Simulation summary

Ge–N bond cleavage in GeF3-NH2 (a cluster model of an oxidized germanium nitride surface) by HF2⁻ in aqueous solution, with 3 extra explicit water molecules and 1 M etchant, via an associative route / ωB97M-V/SMD//B3LYP-D4 (remark: this method missed its lab check; the change with temperature is unreliable; another path, with a much lower barrier, may be taken instead) / Gibbs energy barrier at 80 °C (largest rise from the reactants or any minimum reached first) 67.7 kJ/mol / log10 of the Eyring rate per bond in s⁻¹ (80 °C, 1 mol/L of etchant) 2.9
amorphous ternary oxide containing indium and gallium in a mole ratio of 2 to 1, O atom (bonded to 3 In and 1 Ga; to 2 In and 1 Ga without the defect; 3.42 Å from the defect) at an O vacancy holding one H (charge -1; as H on metal; the missing O was bonded to 3 In and 1 Ga; nearest metals In at 1.9 Å, Ga at 2.1 Å, In at 2.1 Å, In at 2.6 Å and In at 3.3 Å) / LAK on r²SCAN geometries (remark: such values missed their lab check; a learned potential made the glass; the structure isn't a minimum in HSE06; it may ionize in a larger cell; metals trap two of the electrons, and in HSE06 such forms are almost never as stable as charge +1) / quadrupole coupling C_Q of ¹⁷O 2.78 MHz
amorphous ternary oxide containing gallium and zinc in a mole ratio of 2 to 1, O atom (bonded to 1 Ga and 2 Zn; 3.79 Å from the defect) at an O vacancy holding two H (charge +2; as one H on metal and a hydroxyl; the missing O was bonded to 2 Ga and 2 Zn; nearest metals Ga at 1.7 Å, Ga at 2.3 Å, Zn at 2.4 Å, Zn at 2.5 Å and Ga at 3.5 Å) / DFT-r2SCAN (remark: such values missed their lab check; a learned potential made the glass) / quadrupole coupling C_Q of ¹⁷O 4.30 MHz / field-gradient asymmetry η 0.25
wurtzite GaN with 8.33% Zn and 8.33% Hf on the cation sublattice, (0001) film, 0% biaxial strain, Ga40Zn4Hf4N48 SQS cell, homogeneous polarization switching via the h-BN-like structure / DFT-PBEsol (remark: not checked against measurements) / switching barrier 428.4 meV per formula unit / energy of the reversed state relative to the start, with the dopants left in place 0.7 meV per formula unit / spontaneous polarization (half the charge switched along c) 127.4 μC/cm²